Simulation summary

At the GGA-PBEsol level, wurtzite AlN with Mg on 8.33% of the cation sites and Hf on 8.33% of the cation sites ((0001) film at +2% biaxial strain, one quasi-random Al40Mg4Hf4N48 cell, single domain) (remark: not checked against measurements) shows an e33 piezoelectric coefficient of 2.58 C/m², an e31 piezoelectric coefficient of -0.62 C/m², an e15 piezoelectric coefficient of -0.19 C/m² and a clamped-film piezoelectric coefficient e$_{31}$,f of -1.94 C/m².
At the HSE level, a V$_{Zn}$-V$_{O}$ pair in indium gallium zinc oxide (InGaZnO$_{4}$) (space group No. 10) (cation-ordered structure, O site coordinated by 2 Ga + 2 Zn, average distance 1.99 Å, total magnetic moment 0 μB for q = +2 and 1 μB for q = +1, metastable configuration for q = +2) (remark: may be a broken-symmetry spin state; one charge is never the lowest (negative U); the carrier changes its orbital on the way; such barriers missed their lab check, and real ones can be far lower) shows a classical barrier for electron capture at charge state +2 (configuration-coordinate diagram) of 1.11 eV.
At the HSE06-D3(BJ)//r²SCAN+rVV10 level, the reaction SiH4(g) + H* → SiH3* + H2(g) (exchange with a surface group; the molecule's Si atom gives one of its own H atoms to the leaving group, and takes the surface's) at a surface Ge atom on H-covered Ge(110) (1.36 nm² cell) (remark: not checked against measurements) shows a pre-reaction adsorption energy, negative when bound of -0.20 eV, an energy of the separated products relative to the separated reactants of -0.33 eV, a reaction energy ΔE, separated reactants → adsorbed products (before desorption) of -0.39 eV and a product desorption energy of 0.06 eV.
At the r²SCAN+rVV10 on rev-vdW-DF2 geometries level, an ordered monolayer of the phosphonic acid C10H6F17O3P (R-PO(OH)2 → RPO3H* + H*, R = 1H,1H,2H,2H-perfluorodecyl, H* on a surface anion) on clean monoclinic ZrO$_{2}$($\bar{1}$11) (2.25 molecules per square nanometre, with 1 in the computational cell) (remark: not checked against measurements; protons moved, so the layer isn't quite the equation's product) shows a reaction energy per molecule relative to the uncoated surface and gas-phase molecules (negative = favorable) of -4.56 eV.
According to r²SCAN+rVV10, N2H4 adsorbed on bare RuAl(110) (coverage 1.00 per nm², intact) has a Bader charge on the adsorbate (net, positive for electron loss) of 0.16 e and a ΔWF on adsorption of -1.45 eV.
At the r²SCAN+rVV10 level, the reaction Hf-N-H* + SiH2Cl2 → Hf-N-SiH2Cl* + HCl (next cycle's ligand exchange; following N-H* + HfCl4 → N-HfCl3* + HCl and then N-HfCl3* + NH3 → N-HfCl2(NH2)* + HCl and then N-HfCl2(NH2)* + NH3 → N-HfCl(NH2)2* + HCl and then N-HfCl(NH2)2* + NH3 → N-Hf(NH2)3* + HCl; the grafted Hf is bonded to one N and two NH2 of the surface) on β-Si$_{3}$N$_{4}$(0001) surface with 6.0 NH$_{2}$/nm² and 6.0 NH/nm² (1.50 nm² surface cell) (remark: other bonds change too; the saddle covers only part of the step) shows a Bader charge of the reacting H atom at the transition state of 0.49 e, a Bader charge of the reacting Si atom at the transition state of 2.92 e and a Bader charge of the reacting Cl atom at the transition state of -0.81 e.
At the r²SCAN with HSE06 band edges level, the point defect Fe$_{i}$ in tetragonal HfO$_{2}$ (remark: a lower state may be missing; less sure for a partly filled d or f shell; an unsure finite-size correction; the host's gap may be too narrow) shows an E(6+/4+) - E$_{VBM}$ of 1.73 eV and an E$_{CBM}$ - E(6+/4+) of 4.64 eV.
At the harmonic transition-state theory on rev-vdW-DF2 level, the reaction Ti(N(CH3)2)2(NH)* → Ti(N(CH3)2)2* + NH* on N/Ti-terminated TiN(100) (remark: this method missed its lab check on barriers) shows a base-10 logarithm of the forward reaction rate constant in s⁻¹ at 200 °C of -14.9, a base-10 logarithm of the forward reaction rate constant in s⁻¹ at 300 °C of -10.1, a base-10 logarithm of the forward reaction rate constant in s⁻¹ at 400 °C of -6.8 and a log₁₀(k_−1/s⁻¹), reverse step, per site with θ = 1 for each reacting adsorbate, T = 300 °C of 7.2.
According to r²SCAN-D4//ωB97X-D3(BJ), the gas-phase dissociation WF6(NHMe2) → WF6 + HNMe2 (remark: not checked against measurements) has a bond dissociation energy at 0 K of 0.68 eV.
At the PBEsol (partly with r²SCAN force constants) + T-matrix and Boltzmann transport level, the point defect Al$_{In}$ in cubic In$_{2}$O$_{3}$ (In site with S$_{6}$ symmetry, neutral charge state, defect concentration 1 × 10²⁰ cm⁻³) (remark: the same calculation in r2SCAN missed its lab check) shows a mean phonon-defect scattering rate τ⁻¹ at 0.5 THz from the force-constant perturbation V$_{K}$ alone of 0.0050 ns⁻¹, a mean phonon-defect scattering rate τ⁻¹ at 1 THz from the force-constant perturbation V$_{K}$ alone of 0.073 ns⁻¹, a mean phonon-defect scattering rate τ⁻¹ at 1.5 THz from the force-constant perturbation V$_{K}$ alone of 0.38 ns⁻¹, a mean phonon-defect scattering rate τ⁻¹ at 2 THz from the force-constant perturbation V$_{K}$ alone of 1.5 ns⁻¹, a mean phonon-defect scattering rate τ⁻¹ at 3 THz from the force-constant perturbation V$_{K}$ alone of 15 ns⁻¹ and a mean phonon-defect scattering rate τ⁻¹ at 4 THz from the force-constant perturbation V$_{K}$ alone of 12 ns⁻¹.
At the RPBE level, the niobium adatom on the silicon-terminated (10$\bar{1}$1) face of C40-phase NbSi$_{2}$ (lowest-energy surface reconstruction found within the (1×1) cell) (remark: the same calculation in r2SCAN missed its lab check on pure metals' adatoms; its lowest form is Nb on Si's site plus Si adatom; a lower path may exist; this form of the face wouldn't be stable in equilibrium) shows an E$_{TS}$ − E(lowest metastable state) on the migration path across [010] of 1.66 eV.
At the ωB97M-V//PBE0-D3(BJ) level, the gas-phase reaction IrI3 → IrI2 + I (remark: not checked against measurements; a ground state's spin is unsure; spin-orbit coupling is treated only roughly) shows a bond dissociation enthalpy, ΔH_298 of 133.3 kJ mol⁻¹, a ΔG$_{rxn}$ at 298 K and 1 bar of 102 kJ mol⁻¹, a ΔG$_{rxn}$ at 500 K and 1 bar of 80 kJ mol⁻¹ and a ΔG$_{rxn}$ at 700 K and 1 bar of 58 kJ mol⁻¹.
According to RPBE//rev-vdW-DF2, the elementary step SiH$_{3}$OC(CH$_{3}$)(CHC(CH$_{3}$)(O))* → SiH$_{2}$OC(CH$_{3}$)(CHC(CH$_{3}$)(O))* + H* over the Co/Si-terminated CoSi$_{2}$(110) slab (remark: not checked against measurements; a lower, chelated state may have been missed) has a reaction energy for separately adsorbed reactants and products of -0.67 eV.
According to DD-r²SCAN, the point defect Fe$_{Ga}$ in gallium nitride (GaN) (μ$_{tot}$(q = 0) = 5 μB, μ$_{tot}$(q = -1) = 4 μB) (remark: this level is far from its measurements; such barriers missed their lab check, and real ones can be far lower) has a classical barrier for electron capture at charge state 0 (configuration-coordinate diagram) of 0.00 eV and a Marcus activation energy for electron capture by the defect in charge state 0 of 0.00 eV.
At the r²SCAN on r²SCAN+rVV10 geometries level, a C atom (in C6H17HfN2O2; bonded to 3 H and N; one of 2 alike) of the adsorbed product of the step O-Hf(NEtMe)3* + H2O2 → O-Hf(NEtMe)2(OOH)* + HNEtMe (earlier: Hf(NEtMe)4 binds at O-H and loses NEtMe as HNEtMe) on low-cristobalite SiO$_{2}$ (101) facet terminated by single silanols at 4.9/nm² (surface concentration Γ = 0.61 nm⁻²) (remark: the product may have lower forms) shows a Bader charge on C in the ground state of 0.36 e, a net Bader charge of the core-ionized carbon atom, core-hole charge included of -0.73 e, a screening electrons gained by the adsorbate with the core hole (Bader count, which overstates charge transfer) of 0.10 and a full span of initial-state C 1s XPS shifts within the set of like atoms (highest − lowest) of 0.10 eV.
According to r²SCAN+rVV10, Ce-substituted Pca2₁ HfO$_{2}$, 12.5% of cation sites ((111) layer strained biaxially by 0%, random alloy modelled by a single Hf$_{28}$Ce$_{4}$O$_{64}$ SQS, no domain walls, long axis as 1 and polarization direction as 3, fluorite taken as the nonpolar reference) (remark: not checked against measurements) has an out-of-plane d$_{33}$,f of a substrate-clamped film of -2.17 pm/V.
At the HSE06-D3(BJ)//r²SCAN+rVV10 level, the reaction Zn* + 2 F* + 2 Al(CH3)3(g) → Zn vacancy + Zn(CH3)2(g) + 2 AlF(CH3)2(g) at a top Zn atom (originally bonded to 4 F and 1 O) on fluorinated wurtzite ZnO(10-10), with 11.9 F per nm² (1.34 nm² cell) (remark: r2SCAN+rVV10 missed its lab check on which materials etch; the surface is metastable, as it has a lower form) shows an energy of the overall reaction per atom removed of 0.14 eV.
At the r²SCAN level, 3C-SiC (F-43m) with Ge on 1.56% of the C sites (7.6×10²⁰ cm⁻³) (periodic array of neutral dopants, at the undoped r2SCAN lattice) (remark: not checked against measurements) shows a ⟨Δa/a⟩ expected on full cell relaxation of 0.428 %, a (Δa/a)/N$_{dopant}$ of 5.66 Å3 and a calculated ΔE$_{g}$ from dopant-induced strain only of 0.008 eV.
According to scalar-relativistic Hartree-Fock, an isolated pair of neutral Be and Y atoms (lowest electronic state found, head-on collision, by centre-of-mass energy) (remark: not checked against measurements) has a minimum internuclear distance at a collision energy of 1 eV of 2.061 Å, a minimum internuclear distance at a collision energy of 3 eV of 1.789 Å, a minimum internuclear distance at a collision energy of 10 eV of 1.385 Å, a minimum internuclear distance at a collision energy of 30 eV of 1.078 Å, a minimum internuclear distance at a collision energy of 100 eV of 0.787 Å and a minimum internuclear distance at a collision energy of 300 eV of 0.545 Å.
At the r²SCAN on r²SCAN+rVV10 geometries level, the reaction Si-H + H2 → Si-H + H2 of one molecule with one Si-H bond in amorphous SiCN:H with a hydrogen content of 39 at.% (simulation cell Si$_{36}$N$_{22}$C$_{28}$H$_{54}$) (attack at Si bearing 1 H, 2 N and 1 C, leaving H attached to 1 Si, at one 1.49 Å bond selected for a low-energy TS) (remark: not checked against measurements; the glass is a bond-switching model) shows an energy of the unreacted molecule adjacent to the bond vs. the isolated molecule and guest-free glass of -0.03 eV.
At the r²SCAN+rVV10 level, the dimer-reconstructed Si(100)-(2×1) surface, each dimer atom capped by one H, after uptake of 5.1 HCl nm⁻² (1.18 nm² surface cell) (remark: a rebuilt layer, which a real surface needn't reach; this method missed its lab check on level shifts) shows a modification-induced vacuum level shift, measured against the potential deep inside the slab of 0.56 eV.
According to harmonic transition-state theory on RPBE//rev-vdW-DF2, dissociation of adsorbed Si$_{2}$H$_{6}$ into 2 adsorbed SiH$_{3}$ on Mo(110) at a Br precoverage of 3.6 nm⁻² (surface cell area 1.12 nm²) (remark: it may split as it lands; only an estimate, as no saddle converged; further bonds break past the saddle) has a base-10 logarithm of the forward reaction rate constant in s⁻¹ at 200 °C of 11.0, a base-10 logarithm of the forward reaction rate constant in s⁻¹ at 300 °C of 11.1 and a base-10 logarithm of the forward reaction rate constant in s⁻¹ at 400 °C of 11.2.
At the PBE0-D3(BJ) on r²SCAN+rVV10 geometries level, the reaction Si-C + H2O → Si-OH + H-C of one molecule with one Si-C bond in amorphous SiOCN with 11% H (modelled as Si40O40N18C10H14) (at one 1.98 Å bond picked for a low transition state and for a low product, with the attacked Si bonded to 2 O, 1 N and 1 C, and the leaving C to 2 H and 2 Si at angles of 97°, 109° and 140° to the bond) (remark: barely checked against measurements; the glass is a bond-switching model; probably about 0.2 eV too low, to judge by coupled cluster on molecules) shows a barrier height ΔE‡ relative to the infinitely separated molecule and glass of 0.41 eV and an activation energy E$_{a}$ from the lowest-energy pre-reaction state at the bond of 1.04 eV.
According to r²SCAN, an O atom (bonded to 1 In and 2 Ga; 3.94 Å from the defect) at an O vacancy (charge 0; the missing O was bonded to 2 In, 1 Ga and 1 Zn; nearest metals In at 1.8 Å, In at 1.9 Å, Ga at 2.2 Å, Zn at 2.5 Å and Ga at 3.6 Å) in In-Ga-Zn oxide (amorphous, 1:3:2 metal atomic ratio) (remark: not checked against measurements; a learned potential made the glass; with the core hole its sign may differ) has an initial-state ΔBE(O 1s) vs. the O mean in the defect-free film of 0.47 eV and a change in the atom's initial-state O 1s binding energy on introducing the defect of -0.15 eV.
At the r²SCAN level, bcc W Σ3 (112)[1$\bar{1}$0] symmetric tilt grain boundary containing O solute (preferred segregation site, areal solute density 1/0.74 nm⁻²) shows a distance between the oxygen solute and its closest tungsten neighbor of 2.03 Å, a Bader partial charge of the O impurity atom of -1.34 e and a Voronoi volume of the O solute of 10.0 Å3.
According to HSE, a Si atom (bonded to 2 O at 1.64 to 1.66 Å and 2 Si at 2.42 to 2.45 Å; 0.7 Å from the defect's centre; at the interface) at a Si vacancy (charge -2; 0.6 Å into the Si from the interface) in a stack of Si$_{4}$O$_{5}$N$_{2}$ on (001)-oriented Si (remark: one small model of the interface; atoms move off their sites) has a q$_{IAO}$(Si) in the ground state of 0.89 e.
At the ωB97M-V/SMD//B3LYP-D4 level, IM2 (aqueous Si–O cleavage by H$_{2}$F$_{3}$⁻, Si(OSiH$_{3}$)$_{2}$(OH)-OSiH$_{3}$ cluster model of SiO$_{2}$) (3 further explicit waters, etchant at 1 mol/L, associative path; at this point: adduct) shows a Si-O WBO (bond to leaving group) of 0.38, an IAO-derived charge of the silicon center of 1.91 e, an IAO charge on the leaving O of -0.86 e and a Si-F Wiberg bond order (new bond) of 0.50.
According to LAK, Al_Ti in the TiN(001)/m-HfO$_{2}$(010)/TiN(001) stack with 3.7 excess O per nm² (interface 1, first electrode layer from the oxide, 5 nitrogen and 1 oxygen neighbours, N = 9.4×10¹³ cm⁻²) (remark: one site in one model; not checked against measurements) has a formation energy at the Fermi level of the electrode, with fcc Al and hcp Ti as reservoirs of 1.39 eV.
At the r²SCAN level, a Ga atom (bonded to 4 O; 3.90 Å from the defect) at interstitial H (charge -1; as H on metal; nearest metals Zn at 1.7 Å, In at 1.9 Å, Zn at 2.7 Å, Ga at 2.9 Å and Zn at 3.4 Å) in In-Ga-Zn oxide (amorphous, 1:1:2 metal atomic ratio) (remark: such values missed their lab check; a learned potential made the glass; usually not the lowest form at this charge; includes a lasting rearrangement of the glass) shows a ⁷¹Ga C_Q of 14.7 MHz and an electric-field-gradient (EFG) asymmetry η of 0.30.
According to r²SCAN, Hf on W's site at the stacking fault on (110) in WSi2 (space group I4/mmm) (with a shift of 1/4[1-11]) has a Bader charge of Hf at the site nearest the fault plane of 1.21 e, a nearest-neighbor distance of Hf on the site nearest the fault plane of 2.606 Å, a Bader charge of Hf far from the fault of 1.18 e, a nearest-neighbor distance of Hf far from the fault of 2.613 Å and a relaxation volume far from the fault of 6.4 Å3.
According to r²SCAN+rVV10, rock-salt GaN doped with 50 at.% Sc (cation basis) (cell and ions relaxed to zero stress, single Ga$_{24}$Sc$_{24}$N$_{48}$ SQS cell) has a cell volume normalized per cation site of 20.76 Å3.
At the RPBE on rescaled r²SCAN geometries level, the substitutional Ru-S pair (both on Cu sites) in Cu (space group No. 225) (supercell size: 108 sites) (remark: not checked against measurements; only an order of magnitude, with no vibrational entropy) shows a base-10 logarithm of the mass-action constant for pair formation at 100 °C (dilute solution, concentrations per host atom) of 3.8 and a base-10 logarithm of the mass-action constant for pair formation at 400 °C (dilute solution, concentrations per host atom) of 2.7.